Within rev-vdW-DF2 on r2SCAN+rVV10 geometries, one Kr atom in Al3O3N glass (at one cell's bottleneck, in a ring of 6 Al, 3 N and 3 O atoms, centred 1.59 Å from the nearest atom of the undisturbed glass, closest contact Kr to Al 2.43 Å) (remark: not checked against measurements; a learned potential made the glass; bonds of the glass change; one of the path's saddles is unconfirmed, so the barrier may be too low; a lower path may be missing) is found to have a gas permeation barrier, taken as the maximum insertion energy along the easiest path through the glass with respect to the free gas of 6.91 eV and a diffusion activation energy ED (maximum along the most favourable pathway through the glass, measured from the most stable site) of 5.16 eV.
the gas-phase protolysis Al(CH3)2Cl + CH3CH(CH3)OH → Al(CH3CH(CH3)O)(CH3)Cl + CH4 was studied in ωB97M-V//ωB97X-D3(BJ) (remark: this method missed its lab check on activation energies), where its 298 K activation enthalpy for the singlet channel measured from the separated-reactant asymptote equals -26.6 kJ/mol.
the reaction Si2H6* → SiH3SiH2* + H* on Si-terminated tetragonal MoSi2(112) precovered with 4.8 Cl per nm² (1.24 nm² cell) was studied in optB88-vdW//rev-vdW-DF2 (remark: not checked against measurements; the surface itself rearranges; the layer rearranges into a higher form than its reference, and a lower one may exist), where its energy of reaction with all species adsorbed separately equals -0.32 eV.
The reaction HBr(g) → HBr(surface, split or whole) on initially pristine α-MoO3(010) with HBr adsorbed at 1.5 nm⁻² (1.29 nm² cell) was studied in HSE06//r2SCAN+rVV10 (remark: not checked against measurements; the slab may be too thin), where its mean reaction energy between zero coverage and this coverage equals 0.00 eV.
Within HISS, H_i near the SiO2/GaN interface, both polar faces of GaN (1.5 Å into the amorphous SiO2 from interface 1, the Ga face, (0001), of GaN against SiO2, bonded to 1 O at charge +1, bonded to 1 Ga at charge -1, Fermi level at the VBM of GaN, against H2 molecules) (remark: one site in one model; not checked against measurements) is found to have an E^f (q = +1) of -3.17 eV and an E^f (q = -1) of 2.79 eV.
Within LAK on r2SCAN+rVV10 geometries, 2H-phase MoS2 (P63/mmc) with 2% Re-for-Mo substitution (dopant concentration 3.7×10²⁰ cm⁻³) (bulk layered crystal, periodic array of neutral dopants, at the undoped r2SCAN+rVV10 lattice, no spin-orbit coupling) (remark: not checked against measurements; its carriers are neither clearly free nor bound) is found to have a zone-folding-corrected conduction-band group velocity relative to the undoped band's, at the Fermi level that one electron per dopant would give of 0.96, a spectral weight of the unfolded conduction band at the level corresponding to one electron per dopant of 89 %, a Re character of the conduction band at the Fermi level corresponding to one electron per dopant of 5.5 % and a conduction-band character from the original atom on the dopant site before substitution, at the one-electron-per-dopant Fermi level of 1.4 %.
Within RPBE-D3//r2SCAN+rVV10, O3 adsorbed on hydroxylated tetragonal SrTiO3(001), SrO-ended, with 3.3 OH that bridge two Sr and 3.3 lattice OH per nm² (coverage 0.83 per nm², reacted: split into O2 (on Sr) and O (on O and Sr), 1 O-O bond opened) (remark: not checked against measurements; the real surface's reconstruction is left out; the surface is metastable, as it has a lower form; other products may be lower) is found to have an adsorption energy with surface reaction, referenced to the gas-phase molecule (exothermic negative) of -0.81 eV.
Within r2SCAN ΔSCF on HSE06+D3(BJ) geometries, a Se atom (bonded to 3 W at 2.49 to 2.52 Å; 3.0 Å from the defect's centre; 1.7 Å into the monolayer WSe2 from the interface) at an O dangling bond (backed by two Hf) with Cl in place of the O (charge 0; 0.9 Å into the amorphous HfO2 from the interface) in a stack of a-HfO2/1L-WSe2 heterostructure (remark: atoms' shifts narrowly missed their lab check; one small model of the interface) is found to have a Se 3d BE shift vs. the same atom without the defect of -0.17 eV.
Within HSE06 ΔSCF on r2SCAN+rVV10 geometries, an F atom (bonded to Si of the surface; 1.4 Å below the adsorbate-free surface's top heavy atom) of reacted SF4 (split into F2S (with no bond to the surface) and 2 × F (on Si)) on Cl-terminated Si(100)-(2×1) (one Cl per dimer atom) (coverage 0.85 per nm²) (remark: its lab check passed, but had no case like this; other products may be lower) is found to have a F 1s core-level binding energy (CLBE, from the surface's pre-adsorption vacuum level, aligned to one measured peak) of 691.52 eV.
Br interstitial migration in AlIr (Pm-3m) was studied in r2SCAN+rVV10 + harmonic transition-state theory on rescaled r2SCAN geometries and vibrations (remark: not checked against measurements; the real crystal is probably full of vacancies, unlike this ideal one; the small cell strains the interstitial, raising its energy; the small cell strains the saddle, raising its energy; the path seems to pass a lower site, so the real barrier is higher; most of the impurity would be trapped at vacancies, so a measured diffusivity would be lower), where its log₁₀ D (D in m²/s) at 100 °C equals -21.8, its log₁₀ D (D in m²/s) at 400 °C equals -15.4, its log₁₀ D (D in m²/s) at 800 °C equals -12.4, its diffusion Ea (local Arrhenius slope, 400 °C) equals 1.06 eV and its log10 of the diffusion pre-exponential factor D0 (m²/s) at 400 °C equals -7.4.
Within r²SCAN, polar orthorhombic (Pca21) Hf0.5Zr0.5O2 ((011) film at +2% biaxial strain, one quasi-random Hf16Zr16O64 cell, uniform polarization reversal with oxygen crossing the cation planes, through Pbcm) (remark: not checked against measurements) is found to have a barrier height for polarization switching of 161.1 meV per formula unit and a Psp (half the switching charge along c) of 72.7 μC/cm².
Within PBEsol ΔSCF on r2SCAN+rVV10 geometries, a C atom (in a molecule with no bond to the surface; bonded to 3 H and Si; one of 3 alike) of intact adsorbed SiMe3(NH2) on α-cristobalite SiO2(101) slab with single (Q3) silanols at a coverage of 4.9 nm⁻² (coverage 0.61 per nm²) (remark: not checked against measurements) is found to have a core-level C 1s binding-energy shift (relative to C bonded to 3 H and Si in gaseous SiMe3(NH2)) of -0.02 eV.
Within r2SCAN-D4//ωB97X-D3(BJ), the gas-phase ligand exchange Cu(dmap)2 + BCl3 → Cu(dmap)Cl + BCl2OCH(CH2N(CH3)2)(CH3) (dmap: 1-dimethylamino-2-propoxide) (remark: not checked against measurements; the saddle lies below the separated products) is found to have an enthalpy of the doublet transition state relative to the separated reactants at 298 K of -138.2 kJ/mol.
the reaction AlH3(N(CH3)3)* → AlH3* + N(CH3)3* on Al-terminated θ-CuAl2(001) precovered with 2.2 hfac per nm² (1.83 nm² cell, hfac: hexafluoroacetylacetonate) was studied in harmonic transition-state theory on rev-vdW-DF2 (remark: this method missed its lab check on clean surfaces' barriers; the layer has a lower arrangement that the search missed; the surface itself rearranges; counts from the reactant's rearranged layer; the search may have missed a lower arrangement of the layer; no saddle, and the path may rise further; may be too fast, as any rise to the separated fragments isn't counted), where its log10 of the reactive sticking coefficient at 300 °C, neglecting site blocking by the layer equals 0.0.
an O vacancy with added NH near the interface of orthorhombic HfO2(100) on amorphous SiO2 (0.7 Å into the orthorhombic HfO2 from interface 1) was studied in HISS (remark: one site in one model; a lower state of another sort isn't counted; not checked against measurements), where its passivation reaction energy (negative if exothermic) exchanging atoms with N2 molecules and H2 molecules (Fermi level at mid-gap of orthorhombic HfO2) equals 0.37 eV and its passivation reaction energy (negative if exothermic) from NH3, releasing H2 (Fermi level at mid-gap of orthorhombic HfO2) equals 1.60 eV.
Within HSE06 on r2SCAN geometries, Bi-substituted Si3Ge (P-4m2, 1.04% of Si atoms replaced, dopant density 3.8×10²⁰ cm⁻³) (ordered alloy, periodic array of neutral dopants, site beside 2 Si and 2 Ge, at the undoped r2SCAN lattice, site symmetry mm2, no spin-orbit coupling) (remark: not checked against measurements; another form is close in energy, and other methods may prefer it) is found to have a shift of the valence band maximum on doping, referenced to the host atomic cores of -0.012 eV, a fraction of spectral weight preserved at the valence band edge of 99 %, a proportion of the VBM wavefunction residing on Bi of 1.4 %, a ΔE_CBM (doped minus undoped, host cores aligned) of -0.040 eV, a spectral weight PKm(k) of the conduction band edge state of 99 % and a Bi character of the CBM of 0.9 %.